Relaxed structures from a DFT study of a neutral Ca atom on Ga's site in clean GaN(11-20)

They can include metastable forms and reference structures, such as a clean host or a free molecule. Learned potentials proposed many of the starting structures, and made any amorphous part.

A slab (CaGa63H16N64, net moment 1 μB), relaxed in r2SCAN+rVV10 with the first 32 atoms held:
144
Lattice="11.0051 0 0 0 10.3482 0 0 0 25" pbc="T T F"
H 1.093 2.071 6
H 6.595 2.071 6
H 4.41 4.658 6
H 9.912 4.658 6
H 1.093 7.245 6
H 6.595 7.245 6
H 4.41 9.832 6
H 9.912 9.832 6
H 4.145 2.281 6.458
H 9.648 2.281 6.458
H 1.357 4.868 6.458
H 6.86 4.868 6.458
H 4.145 7.455 6.458
H 9.648 7.455 6.458
H 1.357 10.042 6.458
H 6.86 10.042 6.458
Ga 3.668 0 7.284
Ga 9.171 0 7.284
N 3.668 1.949 7.284
N 9.171 1.949 7.284
Ga 1.834 2.587 7.284
Ga 7.337 2.587 7.284
N 1.834 4.536 7.284
N 7.337 4.536 7.284
Ga 3.668 5.174 7.284
Ga 9.171 5.174 7.284
N 3.668 7.123 7.284
N 9.171 7.123 7.284
Ga 1.834 7.761 7.284
Ga 7.337 7.761 7.284
N 1.834 9.71 7.284
N 7.337 9.71 7.284
Ga 0.894 0.03 8.865
Ga 6.396 0.029 8.866
N 0.937 1.974 8.891
N 6.439 1.974 8.891
Ga 4.609 2.617 8.864
Ga 10.112 2.617 8.864
N 4.565 4.562 8.893
N 10.069 4.562 8.891
Ga 0.894 5.204 8.865
Ga 6.396 5.204 8.866
N 0.937 7.149 8.892
N 6.439 7.149 8.893
Ga 4.609 7.79 8.865
Ga 10.111 7.791 8.865
N 4.566 9.735 8.892
N 10.069 9.735 8.892
N 3.677 1.977 10.45
N 9.18 1.976 10.449
Ga 3.661 0.028 10.473
Ga 9.162 0.028 10.472
Ga 1.843 2.615 10.471
Ga 7.345 2.616 10.471
N 1.825 4.564 10.45
N 7.327 4.565 10.45
Ga 3.661 5.201 10.477
Ga 9.162 5.201 10.471
N 3.678 7.151 10.453
N 9.18 7.151 10.451
Ga 1.843 7.788 10.472
Ga 7.345 7.788 10.474
N 1.826 9.738 10.452
N 7.328 9.738 10.453
Ga 0.913 0.027 12.046
Ga 6.417 0.026 12.048
Ga 4.591 2.615 12.044
Ga 10.091 2.615 12.042
Ga 0.915 5.2 12.047
Ga 4.591 7.787 12.047
Ga 10.092 7.786 12.045
N 0.92 1.976 12.055
N 6.424 1.974 12.054
N 4.582 4.563 12.061
N 10.085 4.563 12.054
Ga 6.417 5.199 12.052
N 0.922 7.15 12.058
N 6.425 7.15 12.06
N 4.582 9.736 12.058
N 10.084 9.736 12.057
Ga 3.669 0.027 13.648
Ga 9.17 0.027 13.646
N 3.671 1.975 13.632
N 9.168 1.976 13.632
Ga 1.838 2.613 13.643
Ga 7.333 2.624 13.642
N 1.844 4.562 13.63
N 7.325 4.57 13.64
Ga 9.163 5.193 13.645
N 3.673 7.146 13.637
N 9.175 7.146 13.638
Ga 1.84 7.786 13.646
N 1.835 9.736 13.637
N 7.336 9.73 13.641
Ga 3.679 5.194 13.665
Ga 7.338 7.779 13.651
Ga 0.917 0.028 15.215
Ga 6.408 0.022 15.211
N 0.931 1.977 15.233
N 6.417 1.966 15.222
Ga 4.586 2.625 15.209
Ga 10.101 2.617 15.2
N 10.11 4.566 15.216
Ga 0.935 5.204 15.21
N 0.94 7.158 15.24
N 6.424 7.156 15.249
Ga 4.588 7.783 15.211
Ga 10.105 7.791 15.205
N 4.572 9.733 15.24
N 10.082 9.741 15.236
N 4.567 4.57 15.265
Ga 6.415 5.19 15.276
N 3.662 1.956 16.811
N 9.169 1.962 16.813
Ga 7.354 2.647 16.804
N 1.829 4.566 16.832
N 7.375 4.554 16.783
Ga 9.148 5.192 16.813
N 3.684 7.145 16.843
N 9.175 7.15 16.821
Ga 7.355 7.779 16.844
N 1.838 9.724 16.841
Ga 3.655 0.022 16.87
Ga 9.156 0.024 16.864
Ga 1.851 2.624 16.862
Ga 1.857 7.773 16.879
N 7.331 9.744 16.85
Ga 3.699 5.186 16.961
Ga 0.733 0.159 18.199
Ga 6.248 0.235 18.206
Ga 10.257 2.74 18.18
Ga 4.691 2.787 18.197
Ga 0.714 5.307 18.203
Ga 4.767 7.924 18.186
Ga 10.281 7.916 18.185
N 0.919 1.97 18.41
N 6.432 2.064 18.428
N 10.017 4.553 18.438
N 0.925 7.118 18.424
N 6.433 7.12 18.426
N 4.604 9.742 18.43
N 10.072 9.722 18.422
N 4.527 4.564 18.519
Ca 6.712 4.818 18.986

A slab (CaGa63H16N64, net moment 1 μB), relaxed in r2SCAN+rVV10 with the first 32 atoms held:
144
Lattice="11.0051 0 0 0 10.3482 0 0 0 25" pbc="T T F"
H 1.093 2.071 6
H 6.595 2.071 6
H 4.41 4.658 6
H 9.912 4.658 6
H 1.093 7.245 6
H 6.595 7.245 6
H 4.41 9.832 6
H 9.912 9.832 6
H 4.145 2.281 6.458
H 9.648 2.281 6.458
H 1.357 4.868 6.458
H 6.86 4.868 6.458
H 4.145 7.455 6.458
H 9.648 7.455 6.458
H 1.357 10.042 6.458
H 6.86 10.042 6.458
Ga 3.668 0 7.284
Ga 9.171 0 7.284
N 3.668 1.949 7.284
N 9.171 1.949 7.284
Ga 1.834 2.587 7.284
Ga 7.337 2.587 7.284
N 1.834 4.536 7.284
N 7.337 4.536 7.284
Ga 3.668 5.174 7.284
Ga 9.171 5.174 7.284
N 3.668 7.123 7.284
N 9.171 7.123 7.284
Ga 1.834 7.761 7.284
Ga 7.337 7.761 7.284
N 1.834 9.71 7.284
N 7.337 9.71 7.284
Ga 0.892 0.03 8.864
Ga 6.397 0.03 8.867
N 0.936 1.974 8.889
N 6.44 1.974 8.89
Ga 4.61 2.616 8.864
Ga 10.111 2.616 8.867
N 4.567 4.561 8.89
N 10.068 4.562 8.893
Ga 0.893 5.203 8.864
Ga 6.398 5.204 8.867
N 0.935 7.148 8.891
N 6.44 7.149 8.893
Ga 4.609 7.791 8.864
Ga 10.11 7.79 8.867
N 4.566 9.735 8.892
N 10.067 9.735 8.893
N 3.677 1.977 10.448
N 1.825 4.564 10.449
N 1.824 9.737 10.45
Ga 3.66 0.028 10.471
Ga 9.16 0.028 10.475
N 9.18 1.977 10.453
Ga 1.841 2.614 10.468
Ga 7.346 2.616 10.471
N 7.328 4.566 10.454
Ga 3.661 5.2 10.47
Ga 9.162 5.201 10.476
N 3.677 7.151 10.45
N 9.179 7.151 10.455
Ga 1.842 7.788 10.47
Ga 7.344 7.788 10.475
N 7.326 9.737 10.456
Ga 0.907 0.026 12.041
N 0.913 1.974 12.046
N 6.432 1.98 12.049
Ga 4.597 2.61 12.042
Ga 0.91 5.2 12.042
Ga 4.592 7.789 12.042
Ga 6.418 0.034 12.052
Ga 10.084 2.612 12.055
N 4.585 4.56 12.052
N 10.082 4.562 12.062
Ga 6.42 5.197 12.055
N 0.917 7.149 12.053
N 6.424 7.148 12.062
Ga 10.088 7.787 12.052
N 4.582 9.737 12.058
N 10.078 9.737 12.063
Ga 3.661 0.03 13.64
N 3.658 1.976 13.622
Ga 1.837 2.613 13.626
N 1.835 4.563 13.63
Ga 3.671 5.198 13.637
N 3.668 7.147 13.631
N 9.17 7.142 13.644
Ga 1.831 7.784 13.64
N 1.827 9.732 13.63
N 7.334 9.731 13.646
Ga 9.163 0.03 13.655
N 9.173 1.979 13.654
Ga 7.325 2.606 13.673
N 7.334 4.565 13.651
Ga 9.17 5.191 13.658
Ga 7.339 7.788 13.65
Ga 0.892 0.03 15.197
Ga 6.396 0.043 15.206
N 6.377 1.945 15.186
N 0.947 1.977 15.21
Ga 4.605 2.617 15.191
Ga 10.103 2.612 15.239
N 4.59 4.57 15.222
Ga 0.911 5.196 15.205
Ga 6.436 5.217 15.24
N 0.921 7.145 15.228
Ga 4.591 7.785 15.201
Ga 10.088 7.784 15.219
N 4.562 9.727 15.238
N 10.066 9.725 15.238
N 10.08 4.571 15.253
N 6.431 7.188 15.252
Ga 3.611 0.022 16.822
N 3.673 1.959 16.812
Ga 1.855 2.595 16.83
N 1.845 4.543 16.82
Ga 3.663 5.163 16.833
N 3.649 7.111 16.805
Ga 1.836 7.779 16.846
N 1.808 9.724 16.807
Ga 9.218 0.011 16.902
N 9.4 1.905 16.883
N 7.346 4.724 16.87
Ga 9.171 5.22 16.893
N 9.184 7.183 16.867
Ga 7.349 7.797 16.893
N 7.328 9.795 16.898
Ca 7.298 2.508 17.211
Ga 0.777 0.161 18.231
Ga 10.417 2.734 18.231
Ga 0.767 5.327 18.204
Ga 6.241 5.395 18.224
Ga 4.674 7.858 18.213
Ga 10.305 7.917 18.238
Ga 6.152 10.319 18.293
Ga 4.549 2.666 18.35
N 4.614 4.496 18.379
N 10.115 4.536 18.434
N 0.968 7.132 18.424
N 4.428 9.668 18.411
N 1.088 1.962 18.48
N 6.383 7.213 18.472
N 10.119 9.721 18.473
N 5.979 1.668 19.028

A slab (CaGa63H16N64, net moment 1 μB), relaxed in r2SCAN+rVV10 with the first 32 atoms held:
144
Lattice="11.0051 0 0 0 10.3482 0 0 0 25" pbc="T T F"
H 1.093 2.071 6
H 6.595 2.071 6
H 4.41 4.658 6
H 9.912 4.658 6
H 1.093 7.245 6
H 6.595 7.245 6
H 4.41 9.832 6
H 9.912 9.832 6
H 4.145 2.281 6.458
H 9.648 2.281 6.458
H 1.357 4.868 6.458
H 6.86 4.868 6.458
H 4.145 7.455 6.458
H 9.648 7.455 6.458
H 1.357 10.042 6.458
H 6.86 10.042 6.458
Ga 3.668 0 7.284
Ga 9.171 0 7.284
N 3.668 1.949 7.284
N 9.171 1.949 7.284
Ga 1.834 2.587 7.284
Ga 7.337 2.587 7.284
N 1.834 4.536 7.284
N 7.337 4.536 7.284
Ga 3.668 5.174 7.284
Ga 9.171 5.174 7.284
N 3.668 7.123 7.284
N 9.171 7.123 7.284
Ga 1.834 7.761 7.284
Ga 7.337 7.761 7.284
N 1.834 9.71 7.284
N 7.337 9.71 7.284
Ga 6.393 5.209 8.849
Ga 0.893 0.029 8.866
Ga 6.397 0.028 8.867
N 0.936 1.974 8.894
N 6.44 1.971 8.891
Ga 4.611 2.615 8.866
Ga 10.11 2.616 8.869
N 4.567 4.56 8.889
N 10.071 4.561 8.89
Ga 0.895 5.204 8.863
N 0.937 7.149 8.894
N 6.438 7.153 8.892
Ga 4.609 7.792 8.866
Ga 10.11 7.79 8.869
N 4.565 9.737 8.894
N 10.067 9.736 8.896
N 1.836 4.563 10.444
N 7.323 4.564 10.41
Ga 3.662 0.027 10.476
Ga 9.16 0.028 10.479
N 3.679 1.978 10.455
N 9.178 1.979 10.461
Ga 1.844 2.613 10.474
Ga 7.341 2.618 10.474
Ga 3.667 5.201 10.469
Ga 9.158 5.195 10.471
N 3.68 7.149 10.455
N 9.181 7.148 10.457
Ga 1.846 7.791 10.474
Ga 7.345 7.787 10.478
N 1.826 9.739 10.454
N 7.327 9.736 10.454
Ga 0.911 0.023 12.049
Ga 6.413 0.022 12.05
N 10.113 4.563 12.038
Ga 0.912 5.208 12.022
Ga 6.438 5.2 12.023
N 0.923 1.971 12.06
N 6.414 1.961 12.054
Ga 4.59 2.613 12.053
Ga 10.095 2.617 12.056
N 4.58 4.568 12.07
N 0.925 7.155 12.06
N 6.43 7.156 12.068
Ga 4.594 7.781 12.052
Ga 10.09 7.786 12.055
N 4.578 9.728 12.062
N 10.083 9.734 12.064
N 7.449 4.489 13.452
Ga 3.659 0.015 13.646
N 3.655 1.957 13.629
Ga 7.365 2.597 13.624
N 1.78 4.561 13.634
Ga 3.609 5.211 13.625
Ga 9.191 5.195 13.631
N 1.821 9.733 13.648
N 7.338 9.777 13.65
Ga 9.181 0.019 13.664
N 9.201 1.96 13.661
Ga 1.823 2.609 13.654
N 3.669 7.157 13.653
N 9.177 7.153 13.653
Ga 1.827 7.785 13.659
Ga 7.333 7.808 13.675
Ga 0.905 0.03 15.227
Ga 6.425 0.05 15.248
Ga 4.539 2.545 15.237
Ga 10.089 2.616 15.247
Ga 0.894 5.198 15.237
Ga 4.609 7.825 15.226
Ga 10.087 7.779 15.239
N 0.931 1.985 15.261
N 6.443 2.064 15.293
N 4.231 4.454 15.265
N 10.056 4.571 15.281
Ca 6.415 5.048 15.328
N 0.925 7.146 15.255
N 6.437 7.31 15.273
N 10.076 9.731 15.265
N 4.566 9.787 15.254
N 3.666 7.144 16.838
N 1.831 9.727 16.835
Ga 3.646 0.012 16.899
Ga 9.171 0.012 16.91
N 3.663 1.95 16.882
N 9.208 1.953 16.887
Ga 1.855 2.598 16.897
N 1.81 4.55 16.87
Ga 3.624 5.213 16.938
N 9.181 7.141 16.881
Ga 1.853 7.79 16.871
Ga 7.347 7.802 16.9
N 7.345 9.761 16.881
Ga 7.392 2.58 17.032
Ga 9.211 5.194 16.978
N 7.496 4.468 17.251
Ga 0.762 0.13 18.235
Ga 4.77 2.723 18.247
Ga 4.75 7.892 18.229
Ga 10.286 7.916 18.24
Ga 6.216 0.107 18.263
Ga 10.315 2.704 18.255
Ga 0.811 5.358 18.296
N 4.594 4.544 18.436
Ga 6.292 5.323 18.383
N 0.977 1.935 18.464
N 6.403 1.904 18.517
N 10.199 4.522 18.491
N 0.968 7.168 18.458
N 6.426 7.153 18.469
N 4.541 9.694 18.45
N 10.093 9.721 18.464

A slab (CaGa63H16N64, net moment 1 μB), relaxed in r2SCAN+rVV10 with the first 32 atoms held:
144
Lattice="11.0051 0 0 0 10.3482 0 0 0 25" pbc="T T F"
H 1.093 2.071 6
H 6.595 2.071 6
H 4.41 4.658 6
H 9.912 4.658 6
H 1.093 7.245 6
H 6.595 7.245 6
H 4.41 9.832 6
H 9.912 9.832 6
H 4.145 2.281 6.458
H 9.648 2.281 6.458
H 1.357 4.868 6.458
H 6.86 4.868 6.458
H 4.145 7.455 6.458
H 9.648 7.455 6.458
H 1.357 10.042 6.458
H 6.86 10.042 6.458
Ga 3.668 0 7.284
Ga 9.171 0 7.284
N 3.668 1.949 7.284
N 9.171 1.949 7.284
Ga 1.834 2.587 7.284
Ga 7.337 2.587 7.284
N 1.834 4.536 7.284
N 7.337 4.536 7.284
Ga 3.668 5.174 7.284
Ga 9.171 5.174 7.284
N 3.668 7.123 7.284
N 9.171 7.123 7.284
Ga 1.834 7.761 7.284
Ga 7.337 7.761 7.284
N 1.834 9.71 7.284
N 7.337 9.71 7.284
Ga 0.89 0.029 8.866
Ga 6.399 0.033 8.866
N 0.926 1.974 8.886
N 6.442 1.974 8.862
Ga 4.613 2.612 8.863
Ga 10.104 2.616 8.867
N 4.565 4.56 8.896
N 10.066 4.561 8.896
Ga 0.891 5.205 8.866
Ga 6.397 5.201 8.869
N 0.935 7.149 8.895
N 6.439 7.146 8.893
Ga 4.61 7.791 8.868
Ga 10.108 7.79 8.869
N 4.566 9.736 8.898
N 10.066 9.735 8.895
N 3.648 1.977 10.429
N 7.337 9.723 10.446
Ga 3.652 0.031 10.474
Ga 9.163 0.032 10.479
N 9.185 1.983 10.465
Ga 1.838 2.621 10.455
Ga 7.332 2.611 10.456
N 1.821 4.57 10.457
N 7.323 4.57 10.464
Ga 3.659 5.201 10.475
Ga 9.162 5.193 10.483
N 3.675 7.149 10.456
N 9.184 7.143 10.46
Ga 1.841 7.786 10.476
Ga 7.349 7.785 10.47
N 1.819 9.734 10.456
N 6.314 1.905 11.883
Ga 6.386 0.014 12.012
Ga 4.568 2.613 12.014
Ga 10.099 7.785 12.048
Ga 0.916 0.032 12.051
N 0.97 1.978 12.053
Ga 10.13 2.61 12.057
N 4.576 4.568 12.07
N 10.086 4.568 12.077
Ga 0.915 5.198 12.058
Ga 6.42 5.227 12.066
N 0.929 7.147 12.073
N 6.418 7.192 12.066
Ga 4.576 7.785 12.054
N 4.551 9.723 12.074
N 10.092 9.723 12.056
Ga 3.663 0.022 13.664
Ga 9.225 0.013 13.666
N 9.411 1.904 13.663
N 3.697 1.979 13.674
Ga 1.841 2.605 13.664
N 1.832 4.556 13.663
N 7.328 4.737 13.671
Ga 3.668 5.19 13.66
Ga 9.164 5.227 13.663
N 3.666 7.139 13.66
N 9.185 7.191 13.661
Ga 1.831 7.787 13.663
Ga 7.335 7.8 13.666
N 1.824 9.741 13.663
N 7.324 9.808 13.679
Ca 7.284 2.494 13.773
Ga 0.916 0.034 15.245
Ga 10.155 2.62 15.234
Ga 0.917 5.204 15.237
Ga 6.41 5.253 15.235
Ga 4.562 7.779 15.241
Ga 10.102 7.791 15.243
N 0.982 1.982 15.298
Ga 4.496 2.625 15.305
N 4.57 4.571 15.28
N 10.083 4.575 15.265
N 0.935 7.153 15.267
N 6.417 7.207 15.289
N 4.531 9.722 15.281
N 10.089 9.731 15.289
Ga 6.379 10.279 15.305
N 6.244 1.852 15.683
Ga 3.627 0.017 16.913
Ga 9.168 0.021 16.902
N 3.615 1.963 16.924
N 9.188 1.975 16.871
Ga 1.82 2.618 16.941
N 1.826 4.562 16.878
N 7.341 4.579 16.877
Ga 3.641 5.202 16.91
Ga 9.173 5.203 16.893
N 3.655 7.14 16.874
N 9.177 7.141 16.867
Ga 1.835 7.782 16.904
Ga 7.361 7.767 16.922
N 1.819 9.726 16.879
N 7.358 9.703 16.901
Ga 7.413 2.662 17.005
Ga 6.238 0.102 18.239
Ga 4.724 2.74 18.248
Ga 0.728 5.333 18.249
Ga 6.237 5.336 18.25
Ga 4.753 7.903 18.239
Ga 10.262 7.915 18.246
Ga 0.727 0.144 18.256
Ga 10.278 2.74 18.261
N 6.405 1.939 18.477
N 0.924 1.952 18.498
N 4.577 4.545 18.461
N 10.067 4.548 18.461
N 0.925 7.14 18.464
N 6.425 7.14 18.475
N 4.564 9.717 18.461
N 10.061 9.724 18.473

A slab (CaGa63H16N64, net moment 1 μB), relaxed in r2SCAN+rVV10 with the first 32 atoms held:
144
Lattice="11.0051 0 0 0 10.3482 0 0 0 25" pbc="T T F"
H 1.093 2.071 6
H 6.595 2.071 6
H 4.41 4.658 6
H 9.912 4.658 6
H 1.093 7.245 6
H 6.595 7.245 6
H 4.41 9.832 6
H 9.912 9.832 6
H 4.145 2.281 6.458
H 9.648 2.281 6.458
H 1.357 4.868 6.458
H 6.86 4.868 6.458
H 4.145 7.455 6.458
H 9.648 7.455 6.458
H 1.357 10.042 6.458
H 6.86 10.042 6.458
Ga 3.668 0 7.284
Ga 9.171 0 7.284
N 3.668 1.949 7.284
N 9.171 1.949 7.284
Ga 1.834 2.587 7.284
Ga 7.337 2.587 7.284
N 1.834 4.536 7.284
N 7.337 4.536 7.284
Ga 3.668 5.174 7.284
Ga 9.171 5.174 7.284
N 3.668 7.123 7.284
N 9.171 7.123 7.284
Ga 1.834 7.761 7.284
Ga 7.337 7.761 7.284
N 1.834 9.71 7.284
N 7.337 9.71 7.284
Ga 0.891 5.215 8.849
Ga 6.414 5.208 8.849
Ga 0.891 0.026 8.868
Ga 6.391 0.024 8.866
N 0.936 1.97 8.893
N 6.426 1.958 8.882
Ga 4.607 2.615 8.871
Ga 10.112 2.619 8.87
N 4.56 4.568 8.909
N 10.097 4.562 8.876
N 0.939 7.156 8.897
N 6.442 7.159 8.903
Ga 4.609 7.786 8.873
Ga 10.106 7.791 8.873
N 4.558 9.728 8.897
N 10.067 9.735 8.895
N 7.453 4.482 10.257
N 3.656 1.961 10.443
Ga 7.368 2.592 10.444
Ga 3.646 0.019 10.474
Ga 9.174 0.024 10.487
N 9.206 1.964 10.469
Ga 1.825 2.609 10.482
N 1.768 4.561 10.455
Ga 3.589 5.216 10.452
Ga 9.189 5.201 10.461
N 3.672 7.159 10.471
N 9.183 7.158 10.466
Ga 1.83 7.791 10.491
Ga 7.341 7.82 10.497
N 1.809 9.738 10.467
N 7.33 9.782 10.46
Ga 0.908 0.027 12.072
Ga 6.416 0.036 12.076
N 0.924 1.98 12.083
N 6.416 2.04 12.089
Ga 4.523 2.542 12.074
Ga 10.087 2.617 12.075
N 4.211 4.447 12.09
N 10.068 4.569 12.091
Ca 6.358 5.092 12.085
Ga 0.896 5.199 12.08
N 0.921 7.147 12.083
N 6.42 7.337 12.087
Ga 4.589 7.83 12.073
Ga 10.084 7.78 12.075
N 10.081 9.73 12.082
N 4.556 9.786 12.081
Ga 3.655 0.015 13.696
Ga 9.181 0.021 13.684
N 3.65 1.958 13.702
N 9.198 1.961 13.675
Ga 1.819 2.608 13.691
Ga 7.362 2.594 13.742
N 1.78 4.561 13.698
Ga 3.605 5.214 13.737
Ga 9.194 5.196 13.731
N 3.666 7.157 13.671
N 9.175 7.154 13.678
Ga 1.824 7.787 13.681
Ga 7.333 7.814 13.683
N 1.818 9.735 13.67
N 7.338 9.779 13.686
N 7.457 4.483 13.911
Ga 0.907 0.026 15.257
Ga 6.41 0.024 15.271
N 0.927 1.976 15.286
N 6.419 1.964 15.312
Ga 4.592 2.615 15.264
Ga 10.094 2.62 15.263
N 4.578 4.572 15.286
N 10.11 4.568 15.323
Ga 0.912 5.213 15.299
Ga 6.443 5.199 15.326
N 0.93 7.16 15.282
N 6.436 7.158 15.289
Ga 4.596 7.783 15.258
Ga 10.089 7.788 15.26
N 4.571 9.731 15.279
N 10.076 9.738 15.283
Ga 3.653 0.024 16.913
Ga 9.153 0.023 16.917
N 3.67 1.971 16.88
N 9.168 1.971 16.88
Ga 1.852 2.608 16.919
Ga 7.348 2.611 16.941
N 1.848 4.556 16.895
Ga 3.663 5.196 16.936
Ga 9.157 5.191 16.947
N 3.67 7.14 16.876
N 9.17 7.139 16.882
Ga 1.853 7.786 16.916
Ga 7.35 7.781 16.928
N 1.836 9.73 16.87
N 7.336 9.726 16.886
N 7.337 4.556 16.965
Ga 0.739 0.144 18.25
Ga 6.237 0.142 18.262
Ga 4.765 2.728 18.266
Ga 10.272 2.731 18.259
Ga 0.747 5.319 18.272
Ga 6.238 5.327 18.318
Ga 4.759 7.913 18.255
Ga 10.271 7.908 18.252
N 6.43 1.949 18.488
N 0.934 1.953 18.466
N 4.569 4.539 18.487
N 10.088 4.541 18.491
N 0.934 7.132 18.464
N 6.426 7.142 18.485
N 4.564 9.721 18.464
N 10.077 9.717 18.464
